When a (0001) thin film of AuCo2Sc4 (about 14 Å thick (on the ordered crystal's own axes), with Ti for the outermost Sc) is calculated with PBEsol (remark: doubtful), the electronic density of states near the Fermi level (within about 0.2 eV) is 0.677 states/eV per atom, the spin polarization near E_F is -1.97 % and the maximum local spin moment is 0.616 μB. When BZr2 in #12 is calculated with r2SCAN, the Debye characteristic temperature from elastic data is 445.3 K. We ran HSE06 on Ge3OTi5 in #193 and found that its electronic density of states near the Fermi level (within about 0.4 eV) is 0.383 states/eV per atom. We ran OFR2 on a neutral Pt-on-Mo antisite defect (PtMo) in MoPt3 in #123 (36-atom cell) and found that its electronic density of states near the Fermi level (within about 0.4 eV) is 0.841 states/eV per atom.